First-principles data

H-terminated Si(111) (one H per surface Si atom), etch step (*Si)GeH2F + H(g) → *Si• + GeH3F(g) (H• breaking the last Ge-Si back bond, from the Ge side), cell area 1.15 nm² by RPBE//r2SCAN+rVV10 (remark: not checked against measurements) -> adsorption energy before reaction (negative if bound) 0.02 eV, reaction energy (from the separated reactants to the separated products) -1.17 eV, reaction energy (from the separated reactants to the adsorbed products, before desorption) -1.05 eV, desorption energy of the gaseous product -0.12 eV
the gas-phase ion-pair formation e⁻ + CF2BrCF2Br → CF2Br⁺ + CF2Br⁻ + e⁻, parent molecule: 1,2-dibromotetrafluoroethane by B2GP-PLYP-D3(BJ)//ωB97X-D3(BJ) (remark: not checked against measurements) -> thermochemical threshold energy at 0 K 9.80 eV
GaN, Si_N defect, spin magnetic moments of 1 and 2 μB in charge states +2 and +1, respectively, metastable in charge state +1 by HISS (remark: it has rearranged away from the named sites; one charge is never the lowest (negative U); the same atoms are lower as another defect; this method missed its lab check) -> transition level above valence band (+2/+1) 2.84 eV, transition level below conduction band (+2/+1) 1.22 eV [experimental value: GaN (P63mc): defect level below the conduction band 29 meV (for Si, donor, from zero-field 1s-2p transition energy taken as 3/4 of binding energy, magneto-optical 1s-2p+ absorption), defect level below the conduction band 30.4 meV, or 0.0304 eV (for Si, donor, from 1s-2p transition at zero field, magneto-optical absorption)]
amorphous InGaZnO₄ generated with a cooling rate of 3 K/ps, In atom (bonded to 6 O; 3.24 Å from the defect) at interstitial H (charge -1; as H on metal; nearest metals In at 1.8 Å, Ga at 2.7 Å, Zn at 2.9 Å, Ga at 2.9 Å and In at 2.9 Å) by r²SCAN (remark: not checked against measurements; a learned potential made the glass; usually not the lowest form at this charge; includes a lasting rearrangement of the glass; without the cell's charged background, about 0.2 eV higher per unit of positive charge; with the core hole its sign may differ) -> initial-state In 1s binding-energy shift (relative to its element's mean in the defect-free film) -0.29 eV, initial-state In 1s binding-energy shift (relative to the same atom without the defect) 0.06 eV
prereaction complex for the ligand exchange MoOCl₃(g) + Al(CH₃)₃(g) → MoO(CH₃)Cl₂(g) + Al(CH₃)₂Cl(g), doublet state by PW6B95-D3(BJ)//ωB97X-D3(BJ) (remark: not checked against measurements) -> enthalpy at 298 K relative to the separated reactants -101.6 kJ/mol
gaseous Te(SiMe3)2⁻, doublet, anion of: bis(trimethylsilyl)tellurium by ωB97X-D3(BJ) (remark: the ion is at best metastable) -> shortest Te-Si distance (center to ligand) 2.423 Å, longest Te-Si distance (center to ligand) 3.161 Å, Si-Te-Si angle 83 degrees
bare Cu(111) surface, reaction Ru(tmm)(CO)3 → Ru(CO)3* + tmm* (Ru(tmm)(CO)3 = tricarbonyl(trimethylenemethane)ruthenium) at a full inhibitor layer of aniline (bound by aniline → C6H6N* + ½ H2; 5.4 per nm²), less one molecule per cell,, 1.48 nm² periodic slab, gas held at 10 Pa by transition-state theory on optB88-vdW//r2SCAN+rVV10 (remark: not checked against measurements; the product can fall back, so it assumes a further step that takes 1 s; the top may be a constrained point on the way into the layer; with estimated vibrations) -> log10 of the net rate per site in s⁻¹, ignoring competing reactions (150 °C) -31.8, log10 of the net rate per site in s⁻¹, ignoring competing reactions (250 °C) -28.3, log10 of the net rate per site in s⁻¹, ignoring competing reactions (350 °C) -25.8
m-HfO₂, Feᵢ defect, charge +1, spin 3/2, about Ci symmetry, nucleus: O with 1 Fe at 2.04 Å and 3 Hf at 2.12 to 2.16 Å, 2.04 Å from the atom with the most spin, mean of 2 alike by HSE -> principal ¹⁷O hyperfine value (smallest in size) -8.44 MHz, principal ¹⁷O hyperfine value (middle in size) -11.2 MHz, principal ¹⁷O hyperfine value (largest in size) -15.6 MHz, core-polarization part of the isotropic ¹⁷O hyperfine coupling 1.54 MHz